InGaZnO₄ in the amorphous state, In atom (bonded to 5 O; 3.49 Å from the defect) at an O vacancy (charge +2; the missing O was bonded to 2 Ga and 1 Zn; nearest metals Zn at 1.6 Å, Ga at 2.3 Å, Ga at 2.3 Å, Ga at 2.6 Å and Ga at 3.2 Å) by DFT-r2SCAN (remark: such values missed their lab check, which had only other elements; a learned potential made the glass) → quadrupole coupling C_Q of ¹¹⁵In 147 MHz, field-gradient asymmetry η 0.73